When Ta at the W position in F6ScW (Fm-3m, cubic) (1/4 substitution) is calculated with BEEF-vdW (remark: doubtful: a missing or small moment may come from starting with too little spin, or none), the density of states within about 0.4 eV of the Fermi energy is 0.934 states/eV per atom. When Ni2RhSc3 (P4/mmm, tetragonal) is calculated with PET-OMat-S (machine-learned potential), the lowest zone-center optical phonon frequency (negative if imaginary) is 89.19 1/cm. When the (100) surface of In2GaTe3 (C2/m) (19.2 Å film) is calculated with LDA, the computed energy band gap is 0.00 eV. When Zn substituting for Ge (9-fold site) in Y5Ge3 (Fmmm) (1 in 12) is calculated with PBEsol, the substitution energy E_sub is 1.47 eV. We ran r²SCAN on the (10-10) surface of Pd6SiSb2 (P-62m) (18.1 Å film) and found that its nearest-neighbor distance averaged over all atoms is 2.536 angstrom, its height difference between the highest and lowest nuclei in the film is 16.18 angstrom and its min. internuclear distance is 2.390 angstrom. When BaCaMnTe3 (Cmcm, orthorhombic) is calculated with HSE06 (remark: not the ground state), the lattice parameter along the a axis is 4.595 angstrom, the b lattice parameter is 15.22 angstrom and the c-axis length is 11.83 angstrom. We ran HISS on a (11-20)-oriented lithium niobate-type MgO3Ti surface (7.6 Å thick layer) and found that its ionization potential (IP) is 8.70 eV. When Mn4Si2Y (Cmmm, orthorhombic) is calculated with PBEsol, the enthalpy of formation is -0.56 eV/atom. We ran MACE-MPA-0 (machine-learned potential) on Lu2ZrTiO7 (Imma) and found that its θ_D from elastic constants is 511.8 K. We ran mBEEF on a (100)-oriented Al2AsBP2 surface (I-4m2, tetragonal) (5.5 Å thick layer) (remark: doubtful: it includes the strain energy of another functional's geometry) and found that its γ_surf is 0.94 J/m^2. We ran PBEsol on ordered Cd0.8Hg0.2S0.6Te0.4 (Cm, monoclinic) and found that its compression modulus is 51 GPa. We ran HSE06 on ordered La2Ni3PtSi0.5Ge3.5 (I-42m, tetragonal) and found that its cell volume per atom is 17.3 Å³/atom. We ran r²SCAN on AgNiS2 (P63/mmc, hexagonal) and found that its lattice parameter along the a axis is 3.362 angstrom, its c-axis length is 14.30 angstrom, its volumetric mass density is 5.473 g/cm^3, its nearest-neighbor distance averaged over all atoms is 2.305 angstrom and its min. internuclear distance is 2.280 angstrom. We ran rVV10 on Fe at the Ni position in Ge3NiSr (I4mm, tetragonal) (1/5 substitution) (remark: doubtful: it includes the strain energy of another functional's geometry) and found that its substitution energy E_sub is 0.75 eV. When Sr3Mg2Au3Sn (Amm2) is calculated with r²SCAN, the computed energy band gap is 0.00 eV. We ran r²SCAN on a neutral H interstitial in NbCuSe2 (P63mc) (32-atom cell, from the pure elements) and found that its E_f is 0.73 eV. We ran r²SCAN on Ge substituting for O (site 2 of 2) in Cu4O3 (I41/amd) (8.33% Ge) and found that its lattice parameter along the a axis is 5.911 angstrom, its c-axis length is 9.883 angstrom, its mean dopant-site bond length (CN = 4) is 2.267 angstrom and its change in cell volume per atom is 4.111 %. When Ge2Ni (Fm-3m, cubic) is calculated with r²SCAN, the cell volume per atom is 15.3 Å³/atom. We ran r2SCAN+rVV10 on TiReMoS3Se3 (Cm) (remark: doubtful: it includes the strain energy of another functional's geometry) and found that its alloy formation enthalpy from the Cm parent compounds TiMo2S3Se3 and TiRe2S3Se3 is -29.75 meV/atom. We ran HSE06 on Si at the S position in α-GeS (Si doping level: 6.25%) and found that its computed gap between the highest occupied and lowest unoccupied levels is 0.662 eV. When a neutral missing Hf atom (site 1 of 3) in ordered Hf0.75Ti0.25S0.5Se1.5 (P3m1, trigonal) (48-atom host supercell, chemical potentials taken from the elemental phases) is calculated with rVV10 (remark: doubtful), the E_f is 6.40 eV. We ran r2SCAN+rVV10 on CaNi2O5 (Pmmn, orthorhombic) and found that its density of states within about 0.4 eV of the Fermi energy is 0.237 states/eV per atom, its spin polarization around the Fermi energy is 26.06 % and its maximum local spin moment is 0.843 μ_B. When the (11-20) surface of Ni7Cu2 (P-31m) (6.4 Å film) is calculated with PBEsol, the density of states within about 0.2 eV of the Fermi energy is 1.544 states/eV per atom, the spin polarization around the Fermi energy is -75.88 % and the maximum local spin moment is 0.724 μ_B. We ran PBEsol on the (11-20) surface of Pt2NiGe4 (R-3m) (9.8 Å film) and found that its density of states within about 0.2 eV of the Fermi energy is 0.465 states/eV per atom. When ordered Mg0.75Zn0.25Pt (C2/m, monoclinic) is calculated with BEEF-vdW, the density of states within about 0.4 eV of the Fermi energy is 0.240 states/eV per atom. When a neutral N vacancy (next to 6 Hf) in Hf2VN3 (P-3m1) (24-atom cell) is calculated with HSE03, the cell spin magnetic moment is 8.845 μ_B and the maximum local spin moment is 2.089 μ_B. When a (110)-oriented MnMoNbTa surface (P4mm, tetragonal) (13.2 Å thick layer) is calculated with r²SCAN (remark: doubtful: the cells may be in different spin or electronic states, so their differences needn't come from the stated change), the γ_surf is 2.83 J/m^2. We ran PET-OMat-S (machine-learned potential) on Co3Ni2Pt (P3m1, trigonal) and found that its Voigt–Reuss–Hill shear modulus is 101.5 GPa, its Young's modulus (Voigt–Reuss–Hill average) is 258.9 GPa, its C11 is 366.9 GPa, its C12 is 131.4 GPa, its C13 is 94.18 GPa and its C33 is 358.2 GPa. We ran PBEsol on Al at the Ge position in FeGeNi2O6 (R3, rhombohedral) (1/4 substitution) and found that its density of states within about 0.4 eV of the Fermi energy is 0.411 states/eV per atom, its spin polarization around the Fermi energy is -27.90 %, its cell spin magnetic moment is 24.95 μ_B and its maximum local spin moment is 3.699 μ_B. When a (101)-oriented Cl4KTl surface (I41/a, tetragonal) (12.6 Å thick layer) is calculated with HSE06, the γ_surf is 0.09 J/m^2. When a (001)-oriented Cu3Pd2Y2 surface (C2/m, monoclinic) (11.8 Å thick layer) is calculated with PBEsol, the density of states within about 0.2 eV of the Fermi energy is 0.658 states/eV per atom. We ran r²SCAN on Ni2Pd4Pt3 (Fmm2, orthorhombic) (remark: doubtful) and found that its cell volume per atom is 14.2 Å³/atom.